First-principles data

| crystal | symmetry | system | functional | result |
|---|---|---|---|---|
| YCo<sub>2</sub>Si<sub>2</sub> | I4/mmm | - | r2SCAN | average volume per atom 14.4 Å^3/atom |
| InAlHfS<sub>5</sub> | P-3m1 | - | r2SCAN+rVV10 | E<sub>f</sub> -1.28 eV atom⁻¹ |
| Li<sub>2</sub>BiSb | P4/mmm | - | r2SCAN | average volume per atom 22.8 Å^3/atom |
| KBi<sub>3</sub>O<sub>4</sub>Cl<sub>2</sub> | Amm2 | - | HSE06 | average volume per atom 19.9 Å^3/atom |
| CuIn2 | P4/mmm | - | PBEsol | density ρ 8.14 g/cm3; density of states at the Fermi level 0.30 per eV per atom |
| sulvanite-type Cu<sub>3</sub>TaSe<sub>4</sub> | - | temperature: 300, bands: hse06, carriers: electrons, doping: 19 | strained cells' stresses (r2SCAN) | longitudinal modulus C<sub>L</sub> as entered in AMSET 70 GPa |
| RhTe3 | Pnnm | - | r2SCAN+D4 | average volume per atom 25.8 Å^3/atom |
| Nb<sub>2</sub>In<sub>7</sub>C | R-3m | - | PBEsol | density ρ 7.72 g/cm3; density of states at the Fermi level 0.35 per eV per atom |
| ScTi3C4 | Pm-3m | - | r2SCAN | average volume per atom 10.7 Å^3/atom |
| CsNaO | P2<sub>1</sub>/c | - | r2SCAN | net magnetization 0.00 μB/atom |
| CaNiAu2 | Cmcm | - | r2SCAN | average volume per atom 18.5 Å^3/atom |
| Cs<sub>2</sub>TlAlH<sub>6</sub> | Fm-3m | - | HSE06 | E<sub>f</sub> -0.14 eV atom⁻¹ |